First-principles data

At the rev-vdW-DF2 level, RhCl(PF₃)₂(ads) on Rh(100) (remark: this method missed its lab check on binding energies; a bond is so stretched that an adsorbate may be little more than its pieces; some starts fell apart, so it may be short-lived) shows a harmonic free energy of adsorption at 10 Pa and 200 °C of -2.59 eV, a harmonic free energy of adsorption at 10 Pa and 300 °C of -2.32 eV and a harmonic free energy of adsorption at 10 Pa and 400 °C of -2.05 eV.
According to ωB97X-D3(BJ), gaseous TiCl4(AsH3)⁻ (doublet, in loosely held pieces, anion of: (arsine)tetrachlorotitanium) has a charge on the Ti atom from Hirshfeld population analysis (HPA) of 0.26 e, a lowest Hirshfeld (stockholder) charge at any one chlorine centre of -0.30 e, a most positive Cl net atomic charge by Hirshfeld partitioning of -0.28 e, an integrated spin density on the Ti atom (Hirshfeld partitioning) of 0.89 and a per-atom Cl Hirshfeld spin population of 0.03.
According to r2SCAN molecular dynamics, one impact of a neutral 25 eV Ar atom on bare MgO(100) surface (incident along the normal, aimed at a point 0.1 Å from the middle of the widest gap between the top atoms, on a line that passes 1.40 Å from O at the top and 1.45 Å from Mg at the top, slab at 0 K) (remark: one trajectory, not a mean) has an Ar projectile depth at deepest penetration (from the topmost host atom, positive downward) of 0.04 Å, a shortest distance reached between the projectile and any magnesium atom of 1.80 Å and a shortest distance reached between the projectile and any oxygen atom of 1.89 Å.
At the DD-PBE0 on HSE06 geometries level, a complex of a Si vacancy and a substitutional Sn impurity at the Ge site (V_Si–Sn_Ge) in zinc-blende SiGe (space group F-43m) (ordered alloy phase, net charge +1, electron spin 1/2, defect symmetry ≈ Cs) (remark: sensitive to the k-mesh) shows a sum of Ge atomic spin populations of 0.60 electrons, a sum of Si atomic spin populations of 0.39 electrons and a sum of Sn atomic spin populations of 0.00 electrons.
At the r2SCAN+rVV10 level, the band of the bend of OH bonded to Si (mixed with the Si-O stretch of OH bonded to Si; the lower in wavenumber of 2 such; 3 modes per cell) at the reacting site after the step O-H* + Hf(OiPr)4 → O-Hf(OiPr)3* + iPrOH on α-cristobalite SiO₂(101) slab bearing 4.9 single silanols (≡Si-OH) per square nanometer of surface (computational cell 1.6 nm² in area) (remark: the product may have lower forms) shows a weight of the assigned motion in the band of 55 %.
At the harmonic transition-state theory on optB88-vdW//rev-vdW-DF2 level, the reaction MoCl4* → MoCl3* + Cl* on Si-terminated Mo3Si(110) precovered with 5.9 I per nm² (1.35 nm² cell) (remark: the same calculation in rev-vdW-DF2 missed its lab check on clean surfaces' barriers; may be too fast, as any rise to the separated fragments isn't counted) shows a log10 of the forward rate coefficient in s⁻¹ at 200 °C of 1.9, a log10 of the forward rate coefficient in s⁻¹ at 300 °C of 3.5, a log10 of the forward rate coefficient in s⁻¹ at 400 °C of 4.7 and a log10(reaction probability per collision from the gas) at 300 °C, site blocking by the layer ignored of -9.3.
According to PBEsol ΔSCF on r2SCAN+rVV10 geometries, a C atom (bonded to O and 2 C, and to Mo of the surface; C-O 1.40 Å, C-C 1.46 to 1.51 Å, C-surface Mo 2.22 Å; one of 2 alike) of intact adsorbed Ru(acac)3 on clean Mo(110) (0.65 nm⁻² coverage) (remark: not checked against measurements; partly dissociated, with a bond stretched by over 18%; at best metastable, as a reacted form is lower) has a work-function-corrected C 1s binding energy shift vs. C with 4 bonded H neighbours in CH₄ vapour (Φ of the adsorbate-free surface added) of -0.72 eV.
At the HSE06 ΔSCF on r2SCAN geometries level, Ti on Al's site next to Zr on Al's site in wurtzite AlN (space group P63mc) (charge -2, atom: N with 2 Al at 1.78 Å, 1 Zr at 2.09 Å and 1 Ti at 2.10 Å, 2.1 Å from the defect) (remark: such values missed their lab check) shows a N 1s BE shift vs. pristine crystal of -2.32 eV.
According to HSE06 on r2SCAN geometries, an O atom (bonded to 2 In and 2 Zn; 3.89 Å from the defect) at an O vacancy holding one H (charge +1; as H on metal; the missing O was bonded to 3 In and 1 Zn; nearest metals In at 2.1 Å, In at 2.2 Å, In at 2.5 Å, Zn at 2.7 Å and In at 3.6 Å) in a-In-Zn-O (cation ratio In:Zn = 2:1) (remark: such values missed their lab check; a learned potential made the glass; includes a lasting rearrangement of the glass) has a ¹⁷O QCC (C_Q) of -1.09 MHz.
According to HSE06 hybrid DFT, a complex of a substitutional Zr impurity at the Al site and a substitutional Ge impurity at the Al site (Zr_Al–Ge_Al) in sapphire (Al₂O₃) (charge +1, spin 1/2, about C3 symmetry, nucleus: Zr with 6 O at 2.04 to 2.08 Å, part of the defect, 2.74 Å from the atom with the most spin) (remark: this charge is never the stable one) has a f-projected spin magnetization within the atom's PAW sphere of 0.001 electrons.
At the r2SCAN on r2SCAN+rVV10 geometries level, a Si atom (in C3H10NSi; bonded to N and 3 C) of reacted SiMe3(NHSiMe3) (split into C3H10NSi (on Hf) and C3H9Si (on O)) on bare (001) surface of monoclinic HfO₂ (0.95 nm⁻² coverage) (remark: the surface is metastable, as it has a lower form; other products may be lower) shows a ground-state QTAIM charge of Si of 2.85 e, a net Bader charge of the core-ionized silicon atom, core-hole charge included of 2.09 e and a number of electrons gained by the adsorbate on core-hole formation from Bader analysis, which overestimates the charge transfer of 0.16.
According to r2SCAN meta-GGA, a substitutional Cr impurity at the Al site (Cr_Al) in AuAl₂ (space group Fm-3m) (remark: not checked against measurements) has a dissolution energy of Cr with elemental bulk Cr and Al as reference states of 1.31 eV.
At the HSE06 ΔSCF on r2SCAN+rVV10 geometries level, an O atom (in C2H7InNO; bonded to H and In) of the adsorbed product of the step O-In(NMe2)2* + H2O → O-In(NMe2)(OH)* + HNMe2 (earlier: In(NMe2)3 monomer binds at O-H and loses NMe2 as HNMe2) on hydroxylated wurtzite ZnO(0001) with a bridging OH density of 5.6 × 10¹⁴ cm⁻² (0.92 nm⁻² coverage) (remark: its lab check passed, but had no case like this; the slab has an unscreened polarization field; the slab's own field lowers the top's lines by roughly 0.2 eV against the substrate's; the product may have lower forms) shows an O 1s core-level binding energy (CLBE, from the surface's pre-adsorption vacuum level, aligned to one measured peak) of 534.08 eV and an oxygen 1s core-electron binding energy shift (ΔCEBE) from the same level in the substrate of 0.97 eV.
According to ωB97M-V/C-PCM//B3LYP-D4 with no outer waters and a literature proton hydration energy, the aqueous acid–base equilibrium [Ru(C₁₀H₁₃N₂O₈)(H₂O)] ⇌ H⁺ + [Ru(C₁₀H₁₂N₂O₈)(H₂O)]⁻ (ligand, in any protonation state: ethylenediaminetetraacetate) (remark: the same calculation in ωB97M-V/SMD missed its lab check) has an acidity constant pK_a at 25 °C of 0.4.
According to HSE06 on r2SCAN geometries, an O atom (bonded to 4 In; 3.84 Å from the defect) at an O vacancy (charge +2; the missing O was bonded to 4 In; nearest metals In at 2.3 Å, In at 2.5 Å, In at 2.5 Å, In at 2.7 Å and In at 3.7 Å) in amorphous In2O3 (remark: such values missed their lab check; a learned potential made the glass) has a ¹⁷O QCC (C_Q) of 3.17 MHz.
According to HSE06 hybrid DFT, interstitial Ag in HfZrO4 (space group P21) (an ordered alloy) (remark: a further charge may be stable; a lower state may be missing; the carriers may be the host's own; the guest may have taken a host atom's site; this method missed its lab check) has a lowest stable net charge of -1 e.